Calculations on the reaction NiCp(NO)* → Ni(Cp)* + NO* on Al/Ni-terminated NiAl(110) precovered with 2.1 CH3CH(CH2)CH3 per nm² (0.94 nm² cell) with rev-vdW-DF2 (remark: this method missed its lab check on clean surfaces' barriers) yield a reaction barrier measured from the adsorbed reactant of 0.82 eV, a transition-state energy referenced to the vapour-phase reactant of -1.49 eV and a change in apparent activation energy relative to the clean surface, both measured from the gas phase of 0.02 eV.